Computed values

Ca1 Ir2 Ti1 (space group P4/mmm) by MACE-MPA-0 (machine-learned potential) → formation energy -0.64 eV atom⁻¹
ScAgS2 (space group P-3m1) by RPA@r²SCAN → formation energy -1.48 eV atom⁻¹
In1 K1 S3 (space group Cmc2_1) by PBEsol → formation energy -0.47 eV atom⁻¹
Sr6SnSiNF (space group F-43m) by LDA → formation energy -1.21 eV atom⁻¹
Ba2 Bi2 O1 Sr2 (space group I4/mmm) by r2SCAN → formation energy -1.62 eV atom⁻¹
AuBiOS (space group Cmme) by PBEsol → formation energy -0.66 eV atom⁻¹
As2 Hg1 Sn1 (space group I-42d) by r²SCAN+D3(BJ)+SOC → formation energy -0.06 eV atom⁻¹
Cd1 Li2 Se1 Sn1 Te3 (space group Cm) by r2SCAN → formation energy -0.73 eV atom⁻¹
ordered In0.5Ga0.5Sb (space group Pmm2) by r2SCAN → formation energy 0.04 eV atom⁻¹
Mg1 Na1 O2 Rb1 (space group C2/c) by HSE06 → formation energy -1.79 eV atom⁻¹
Au1 Mo1 Zn1 (space group P4mm) by PET-OMAD-S (machine-learned potential) → formation energy 0.10 eV atom⁻¹
Al2 Y1 Zn3 (space group P6/mmm) by PBEsol → formation energy -0.25 eV atom⁻¹
AlGeTe2 (space group R-3m) by PBEsol → formation energy -0.16 eV atom⁻¹
Ca1 O6 Pd2 Ra1 (space group P3m1) by PBEsol → formation energy -1.44 eV atom⁻¹
Ag3 Nb1 S2 Se2 (space group Cmm2) by PBEsol → formation energy -0.44 eV atom⁻¹
ordered W0.25Mo0.75N (space group Cmm2) by PET-OMat-S (machine-learned potential) → formation energy -0.36 eV atom⁻¹